DFT results

GGA-PBEsol predicts that diffusion of Re along the Σ11 (113)[1-10] symmetric tilt GB in fcc Ir (remark: the same calculation in r2SCAN missed its lab check) has an E(substitutional Re) − E(most stable Re state there) of 0.00 eV and an energy of the Re–vacancy pair on the Ir lattice sites above the Re ground-state configuration there of 1.68 eV.